Calculated properties

Hf2B [C2/m, No. 12] (compare: mixture) was studied in BEEF-vdW, where its formation energy in BEEF-vdW equals -0.473 eV per atom, its spread of the formation energy over BEEF-vdW's ensemble equals 0.063 eV per atom, its spread of the energy above the mixture of its competing phases equals 14 meV per atom and its share of the ensemble in which it lies below the mixture of its competing phases equals 1 %.

When PdTe (P63/mmc) is measured, the formation enthalpy is -9 kcal/mol (298 K). Within BEEF-vdW, kotulskite (palladium monotelluride) (compare: mixture) is found to have a formation energy in BEEF-vdW of -0.316 eV per atom, a spread of the formation energy over BEEF-vdW's ensemble of 0.093 eV per atom, a spread of the energy above the mixture of its competing phases of 31 meV per atom and a share of the ensemble in which it lies below the mixture of its competing phases of 37 %.

Within BEEF-vdW, AgCu2AsO4 [C2/c, No. 15] (compare: mixture) (remark: relaxed again to an a axis 11% longer than its try's) is found to have a formation energy in BEEF-vdW of -0.727 eV per atom, a spread of the formation energy over BEEF-vdW's ensemble of 0.144 eV per atom, a spread of the energy above the mixture of its competing phases of 49 meV per atom and a share of the ensemble in which it lies below the mixture of its competing phases of 62 %.

LaCmAu2 [P2_1/m, No. 11] (compare: mixture) was studied in BEEF-vdW, where its formation energy in BEEF-vdW equals -0.755 eV per atom, its spread of the formation energy over BEEF-vdW's ensemble equals 0.142 eV per atom, its spread of the energy above the mixture of its competing phases equals 2 meV per atom and its share of the ensemble in which it lies below the mixture of its competing phases equals 4 %.